Computed values

| Compound | Symmetry | Method | Remark | Result |
|---|---|---|---|---|
| monoclinic Ba2PtNpO6 | C2/m | r²SCAN+U | - | minimum Np–O interatomic distance 1.96 Å; minimum Pt–O interatomic distance 2.01 Å; minimum Ba–O interatomic distance 2.65 Å |
| NdAgSn | P63mc | DFT (r2SCAN) | - | modulus of rigidity 42.8 GPa; elastic modulus 107 GPa; Poisson's ratio 0.26; ρ 8.09 g/cm^3; bulk modulus B 71.7 GPa; universal anisotropy 0.19 |
| monoclinic Bi3Se4 | C2/m | r²SCAN+rVV10 | - | stiffness coefficient c44 7.9 GPa; stiffness coefficient c55 12.8 GPa; stiffness coefficient c66 7.4 GPa; stiffness coefficient c15 -3.6 GPa; stiffness coefficient c25 0.3 GPa; stiffness coefficient c35 1.9 GPa |
| triclinic C30H28CuN8O6S2 | P-1 | r²SCAN+rVV10 | - | minimum C–S interatomic distance 1.61 Å; minimum Cu–N interatomic distance 1.96 Å |
| Ac2FeInO6 | C2/m | r²SCAN+U | - | average electron effective mass 21.00 mₑ |
| cubic Cs2NaNdBr6 | Fm-3m | r²SCAN+rVV10 shifted to the HSE06 gap | 4f levels left out | refractive index n (λ → ∞) 1.75; ε_inf 3.08; n(589 nm) 1.79; Abbe value 31; absorption threshold for vertical transitions at α = 1 μm⁻¹ 5.45 eV; theoretical absorption onset energy minus bandgap 0.15 eV |
| NiIr3Ga3 | Cmmm | DFT (r2SCAN) | - | volume 14.5 Å³/atom |
| rhombohedral Y2MnRu3 | R-3m | r²SCAN + spin-orbit coupling | - | magnetic anisotropy energy density -2.18 MJ/m³; MCA energy -1.5 meV per magnetic atom; magnetization due to electron spin 0.28 T |